Simulation summary

With r2SCAN+D3(BJ)-ATM, we obtain for an ordered Cs₀.₅Na₀.₅CdSb(11-20) slab (space group P-3m1) (film thickness 12.1 Å) an ionization potential of 3.74 eV.

Calculations on the neutral point defect Ta_Ge (site 1 of 2) in TaTi₃Si₂Ge₂ (space group Pmm2) (32-atom simulation cell) with LDA yield a density of states within about 0.4 eV of the Fermi level of 0.677 states/eV per atom.

Calculations on anti-CdI2-type Ta₂C with r2SCAN yield a density of states within about 0.4 eV of the Fermi level of 0.245 states/eV per atom.

With optPBE-vdW, we obtain for S substituting for Br in Ba2HgO2Br2 (space group C2/m) (1 in 8) a net spin moment of the cell of 0.999 μB and a largest spin moment on one atom of 0.429 μB.

With PBEsol, we obtain for the (0001) facet of PdAu₃ intermetallic (space group P6₃/mmc) (film thickness 9.4 Å) (remark: doubtful) a work function of 5.37 eV.

Calculations on the point defect Bi_Cu in Ca₂CuO₃ (calcium copper oxide) (space group Immm) (doped with 20% bismuth) with vdW-DF-cx yield a density of states within about 0.4 eV of the Fermi level of 0.166 states/eV per atom.

With r2SCAN+D4, we obtain for a rutile MgF₂(110) slab (film thickness 13.1 Å) a surface energy of 0.85 J/m2.

Calculations on Ga substituting for Mn (8-fold site) in La3Mn2Sb3O14 (space group R-3m) (1 in 4) with PBEsol (remark: doubtful: the moment doesn't fit the electron count, so bands are partly filled on this k-mesh) yield a net spin moment of the cell of 14.29 μB and a largest spin moment on one atom of 4.225 μB.

With LDA, we obtain for the (001) facet of MoPt₂ intermetallic (space group Immm) (film thickness 12.4 Å) a density of states within about 0.2 eV of the Fermi level of 0.836 states/eV per atom.

Calculations on the (010) facet of BaCaNi intermetallic (space group P2₁/m) (film thickness 8.3 Å) with PBEsol yield a work function of 2.52 eV.

Calculations on SrMgAg₂In₂ intermetallic (space group P-3m1) with PBEsol yield a bulk modulus of 50 GPa.

With PBEsol, we obtain for the neutral point defect Va_S (site 2 of 4) in a sheet of ordered Hf₀.₆Ti₀.₄S₀.₈Se₁.₂ (30-atom cell, chemical potentials of the pure elements) a formation energy of 2.77 eV.